[r2SCAN+rVV10//rev-vdW-DF2] reaction Ru(C2H5)Cp(CO)2* → Ru(cyclo[CCHCHCHCH])(C2H5)(CO)2* + H* on Ru(0001) precovered with 5.0 C2H5 per nm², 1.59 nm² of surface per periodic cell (remark: the same calculation in rev-vdW-DF2 missed its lab check on clean surfaces' barriers; the layer rearranges into a higher form than its reference, and a lower one may exist; the search may have missed a lower arrangement of the layer; any barrier to entering the layer is left out): transition-state energy relative to the gas-phase reactant = -1.17 eV
[r2SCAN+rVV10//rev-vdW-DF2] MoF5(a) → MoF4(a) + F(a) on the Mo(110) surface with a preadsorbed fluorine density of 10.7 atoms/nm², 1.12 nm² of surface per periodic cell (remark: the same calculation in rev-vdW-DF2 missed its lab check on clean surfaces' barriers; the layer has a lower arrangement that the search missed; the layer rearranges into a higher form than its reference, and a lower one may exist): transition-state energy relative to the gas-phase reactant = -2.88 eV, change in transition-state energy from the clean surface, with both energies relative to the gas = 1.56 eV